Calculated properties

(110) Ba5Ga surface in P4/mmm, film thickness 11.7 Å; r2SCAN meta-GGA; density of states within about 0.2 eV of the Fermi level: 1.524 states/eV per atom
Ta3V4Sn in P4/mmm, neutral Ta vacancy (site 3 of 3), 32-atom cell; MS-B86bl; density of states within about 0.4 eV of the Fermi level: 1.174 states/eV per atom
(100) SnSe3 surface in P21/m, film thickness 16.8 Å; HSE06 hybrid DFT; ionization energy: 4.74 eV
RaWF6 in R-3m; r2SCAN meta-GGA; lattice constant a: 7.854 Å; lattice constant c: 7.045 Å; density: 6.933 g/cm³; mean distance to the nearest neighbour: 2.066 Å; shortest distance between two atoms: 1.955 Å
(110) ThRhSb surface in F-43m, film thickness 7.0 Å; HSEsol; theoretical band gap: 0.27 eV
TiWRu3Co3 in P4mm, neutral point defect V_Co (next to 4 Co, 4 Ru and 4 W), calculated in a cell of 32 atoms; r2SCAN+rVV10; density of states within about 0.4 eV of the Fermi level: 1.050 states/eV per atom
(100) ScFeC2 surface in P4/nmm, film thickness 5.0 Å; r2SCAN meta-GGA; surface energy: 2.05 J/m²
(010) Zr2CoNi surface in P21/m, film thickness 6.0 Å; DFT-LDA (remark: doubtful: it includes the strain energy of another functional's geometry); surface energy: 2.28 J/m²
Cr12Ga2Sn in I4/m; DFT (PBEsol); density of states within about 0.4 eV of the Fermi level: 0.675 states/eV per atom; shear modulus (Hill average): 120.7 GPa; Young's modulus (Hill average): 309.6 GPa; elastic constant C11: 391.1 GPa; elastic constant C12: 148.6 GPa; elastic constant C13: 164.3 GPa
(100) Cu2AlBS4 surface in I-4, film thickness 12.7 Å; r2SCAN+rVV10 (remark: doubtful: the cells may differ in a second way, such as a distortion that only some of them made, so their differences needn't come from the stated change); electron affinity: 4.80 eV
Ca2MnI6 in R-3; BEEF-vdW (remark: doubtful); electron effective mass: 4.24 electron masses
Nb2Ir2In in P4/mbm; DFT-LDA; theoretical band gap: 0.00 eV